DFT results

* SiO2 [Pmma], neutral O vacancy (site 1 of 4), 36-atom cell: DFT-HSE06 average nearest-neighbor outward relaxation at the defect site -0.255 angstrom, max. displacement of host atoms 0.257 angstrom